Calculated properties

formula & symmetry & theory & elastic Debye temperature [K] \\
\hline
Ni5Cu & Cm & MACE-MPA-0 (machine-learned potential) & 438.7 \\
cubic Cd4 Se3 Te1 & P$\bar{4}$3m & GGA-PBE & 174.2 \\
monoclinic Bi4 Br3 I1 O4 & Pm & SevenNet-0 (machine-learned potential) & 126.5 \\
monoclinic Ge2 Hf1 N8 Si3 & Cm & PET-MAD-S 1.6 (machine-learned potential) & 817.3 \\
triclinic Mg1 O4 Sn3 & P$\bar{1}$ & MACE-MPA-0 (machine-learned potential) & 206.3 \\
tetragonal Hg1 Ru2 Si1 & P4/mmm & GGA-PBE & 355.6 \\
rhombohedral Au3 S5 Se1 Y3 & R3 & PET-OMat-S (machine-learned potential) & 162.5 \\
tetragonal As1 Ga2 N1 & P$\bar{4}$m2 & PET-MAD-S 1.6 (machine-learned potential) & 405.4 \\